formula; case; functional; remark; energy to split into adsorbed clusters of 2 and 2 atoms [eV]
clean InP(110) surface with an adsorbed Mn_4 cluster; lowest form found, unreacted with the surface; r2SCAN+rVV10; "this method missed its lab check; an atom lies within the surface; includes a change of depth between the clusters; rests on an intact structure that is metastable against reacting with the surface; its magnetic state differs between methods"; 1.39
supported Pd_4 cluster on θ-TaN(0001) terminated by a complete NH layer at the next N positions; lowest form found, unreacted with the surface; DFT (PBEsol); "the same calculation in r2SCAN+rVV10 missed its lab check; rests on an intact structure that is metastable against reacting with the surface; an idealized termination"; 2.59